Calculated properties

DFT-HSE06 predicts that a Si dangling bond (back-bonded to two Ge and one O) near the HfO2/SiO2/Si0.75Ge0.25(001) interface with Si0.75Ge0.25 strained to Si (0.4 Å inside Si0.75Ge0.25 from its lower (001) interface with SiO2 (interface 4)) (remark: one site in one model; shallow levels aren't counted) has a thermodynamically stable charge state for E_F at the Si0.75Ge0.25 valence band maximum of 0.00 e and a stable charge q at the Si0.75Ge0.25 conduction-band edge Fermi level position of -1 e.
DFT-HSE06 predicts that a single silicon vacancy near the boundary between SiO2 and (001) Si0.75Ge0.25 epitaxially strained to Si (d_int = 4.8 Å in Si0.75Ge0.25 (interface #2), 1NN shell: 1 Ge, 3 Si) (remark: one site in one model; shallow levels aren't counted; a nearby site is lower; a lower state of another sort isn't counted; includes a wider rearrangement of the stack) has a thermodynamically stable charge state for E_F at the Si0.75Ge0.25 valence band maximum of 0.00 e and a stable charge q at the Si0.75Ge0.25 conduction-band edge Fermi level position of -2 e.